Simulation summary

Within time-dependent r2SCAN, ordered BeSiAs₀.₅P₁.₅ (space group C2) is found to have a main EELS peak energy (TDDFT) of 18.6 eV.
Mg₃Rh₄Al (space group Im3̄m) was studied in time-dependent r2SCAN, where its main EELS peak energy (TDDFT) equals 21.8 eV.
MnSc₄S₇ (space group Cm) was studied in time-dependent r2SCAN, where its main EELS peak energy (TDDFT) equals 20.7 eV.
Within time-dependent r2SCAN, chalcopyrite magnesium silicon phosphide is found to have a main EELS peak energy (TDDFT) of 16.8 eV.
Within time-dependent r2SCAN, MnAl₂O₄ (manganese aluminate) (space group Imma) is found to have a main EELS peak energy (TDDFT) of 24.2 eV.
Within time-dependent r2SCAN, vanadium dioxide(M1) is found to have a main EELS peak energy (TDDFT) of 28.4 eV.
Within time-dependent r2SCAN, FeAl₂O₄ (iron aluminate) (space group Fd3̄m) is found to have a main EELS peak energy (TDDFT) of 25.3 eV.
RaS (space group Fm-3m) was studied in time-dependent LDA, where its main EELS peak energy (TDDFT) equals 22.7 eV.
UZrC2 (space group R-3m) was studied in time-dependent r2SCAN, where its main EELS peak energy (TDDFT) equals 20.1 eV.
MgCr₂Nb₂S₈ (space group Imm2) was studied in time-dependent r2SCAN, where its main EELS peak energy (TDDFT) equals 21.5 eV.
LiRuO₃ (space group R3c) was studied in time-dependent LDA, where its main EELS peak energy (TDDFT) equals 27.8 eV.
NaCl-type strontium oxide was studied in time-dependent r2SCAN, where its main EELS peak energy (TDDFT) equals 32.3 eV.
Within time-dependent r2SCAN, NiAuBi₂ (space group P3̄m1) is found to have a main EELS peak energy (TDDFT) of 16.8 eV.
La2ZnIrO6 (space group P21/c) was studied in time-dependent r2SCAN, where its main EELS peak energy (TDDFT) equals 31.2 eV.
Within time-dependent r2SCAN, NdB (space group Cmcm) is found to have a main EELS peak energy (TDDFT) of 14.2 eV.
Within time-dependent r2SCAN, Ni2In-type MnPtGa is found to have a main EELS peak energy (TDDFT) of 21.7 eV.